Simulation summary

- SrAg2Si2 (I4/mmm), (101) top surface, current in that plane and perpendicular to [010], single crystal with fully diffuse surfaces: r2SCAN + a Boltzmann size-effect model (remark: not checked against measurements; its bulk resistivity comes from a calculation that missed its lab check) electrical resistivity at T = 295 K for a square cross-section interconnect line with 5 nm width 30.4 micro-ohm cm, electrical resistivity at T = 295 K for a square cross-section interconnect line with 10 nm width 19.4 micro-ohm cm, electrical resistivity at T = 295 K for a square cross-section interconnect line with 20 nm width 13.7 micro-ohm cm
- SiH2OH* dissociation into SiH2* and OH* on Ru(10-11): harmonic transition-state theory on RPBE//rev-vdW-DF2 (remark: the barrier may be far too high, as the path may not begin at the reactant's lowest pose; no saddle, as the path falls straight to the products) lg(k_fwd/s⁻¹) at 200 °C -0.4, lg(k_fwd/s⁻¹) at 300 °C 1.8, lg(k_fwd/s⁻¹) at 400 °C 3.3, log10 of the reverse reaction rate per site in s⁻¹ at unit coverages and 300 °C 8.5
- alpha-beryllia, Hf dopant on a Be site (Hf_Be), defects of charge +2 at 1 × 10²⁰ cm⁻³, no scattering by free electrons or holes: PBEsol (partly with r2SCAN force constants) + T-matrix and Boltzmann transport (remark: the same calculation in r2SCAN missed its lab check on dopants that give free carriers; the defect's scattering is probably a little low; rough, as a distortion around the defect is nearly unstable) mean phonon-defect scattering rate at 3 THz (force-constant perturbation only) 5.3 ns⁻¹, mean phonon-defect scattering rate at 4 THz (force-constant perturbation only) 83 ns⁻¹, mean phonon-defect scattering rate at 6 THz (force-constant perturbation only) 230 ns⁻¹, mean phonon-defect scattering rate at 8 THz (force-constant perturbation only) 200 ns⁻¹, mean phonon-defect scattering rate at 12 THz (force-constant perturbation only) 100 ns⁻¹, mean phonon-defect scattering rate at 16 THz (force-constant perturbation only) 100 ns⁻¹
- Ca/Si co-substituted wurtzite GaN with cation-site fractions of 16.7% Ca and 16.7% Si, no applied stress, one SQS realization with cell contents Ga32Ca8Si8N48: PBEsol (remark: not checked against measurements) clamped static relative permittivity perpendicular to the c axis 11.31, static relative permittivity ε_r along c at constant strain 12.59
- gaseous AsH2Ph⁺, doublet, cation of: phenylarsine: ωB97X-D3(BJ) arsenic–hydrogen distance (centre to ligand) 1.499 angstrom, arsenic–carbon distance (centre to ligand) 1.855 angstrom, C–As–H angle 109 °, ∠H–As–H 108 °
- rhombohedral molybdenum(IV) sulfide, Si dopant on a Mo site (Si_Mo): DD-RSH-CAM PL FWHM (300 K, electron capture, initial charge -1) 0.17 eV
- SiO2/Si(110) system with nitrogen incorporation, Si atom (bonded to 3 Si at 2.34 to 2.37 Å; 0.0 Å from the defect's centre; 0.4 Å into the Si from the interface) at a Si dangling bond (backed by three Si, a centre of the Pb family) (charge -1; 0.4 Å into the Si from the interface) in a stack: HSE06 ΔSCF (remark: atoms' shifts narrowly missed their lab check; one small model of the interface; the frozen core made Si's shifts 12% too large in test molecules) E_B(Si 2p, with defect) − E_B(Si 2p, same atom without defect) -1.55 eV
- isolated neutral Ar–Ga diatomic system, state: lowest found, energy reference: free atoms: scalar-relativistic LDA (remark: not checked against measurements) interaction energy ΔE_int at 3 Å -0.100 eV, interaction energy ΔE_int at 3.25 Å -0.095 eV
- Pt(CH3)(CO)* dissociation into Pt(CH3)* and CO* on Pt(111): r2SCAN+rVV10//rev-vdW-DF2 (remark: the same calculation in rev-vdW-DF2 missed its lab check) transition-state energy relative to the adsorbed reactant 0.32 eV
- face-centered cubic aluminum, vacancy-mediated Zn diffusion on the Al sublattice, path: the lowest for long-range travel: RPBE (remark: a rival form or path lies close; the same calculation in PBEsol missed its lab check) volume of migration, defined as +∂E_m/∂p 3.0 Å3, strain derivative of the migration barrier for biaxial strain in the (111) plane (tensile positive), minimum over orientations -20 meV/%, strain derivative of the migration barrier for biaxial strain in the (111) plane (tensile positive), maximum over orientations -4 meV/%, minimum strain derivative of the migration barrier over orientations, uniaxial stress along [100] (tensile strain positive) -37 meV/%, largest (most positive) strain coefficient of the migration energy among orientations, under uniaxial tension along [100] 12 meV/%
- gaseous SbHMe⁺, singlet, cation of: hydrido(methyl)antimony: ωB97X-D3(BJ) antimony–hydrogen distance (centre to ligand) 1.700 angstrom, distance between Sb and C 2.093 angstrom, C–Sb–H angle 93 °
- otherwise adsorbate-free Al0.25Ga0.75N(10-10) surface, reaction CH3* + H* → CH4(g) (recombinative desorption) at two bonded surface atoms (Ga-CH3 and N-H), A = 1.29 nm² per surface cell: ωB97M-V//r2SCAN+rVV10 (remark: r2SCAN+rVV10 missed its lab check on barriers; one random arrangement of the alloy) forward activation energy 2.61 eV, reverse reaction barrier relative to the adsorbed product state 1.13 eV
- TiN (100), bare, reaction ZnEt2 → C4H9Zn* + H* (by C-H scission, with the H going to the surface's N; ZnEt2 = diethylzinc), A = 1.16 nm² per cell: rev-vdW-DF2//r2SCAN+rVV10 (remark: not checked against measurements; the product is barely a minimum) energy change of reaction from isolated reactants to adsorbed products 0.43 eV
- monoclinic zirconium oxide (#14), Si dopant on a Zr site (Si_Zr), total magnetic moment 1 μB for q = -1 and 0 μB for q = -2: HSE06 (remark: such barriers missed their lab check, and real ones can be far lower) classical electron capture barrier at charge -1 from the configuration coordinate diagram 0.08 eV, Marcus-theory energy barrier to electron capture, initial charge -1 0.09 eV
- initially bare a-HfO2 after replacement of 10.0 O/nm² with F (2 F per O replaced), surface area of 1.20 nm² per cell: rev-vdW-DF2//r2SCAN+rVV10 (remark: a rebuilt layer, which a real surface needn't reach; one patch of a glass that a learned potential made; the slab may be too thin) vacuum level shift relative to the unmodified surface, referenced to the electrostatic potential deep in the slab 1.71 eV
- *CHC → *C2 + *H on CoSi2(111) (Si-terminated): optB88-vdW//rev-vdW-DF2 (remark: not checked against measurements) reaction energy with each species adsorbed separately 0.48 eV